DFT results

At the HSE06 level, ZrRh3Ge2 (P63/mmc) shows a N(E) within ~0.4 eV of EF of 0.232 states/eV per atom.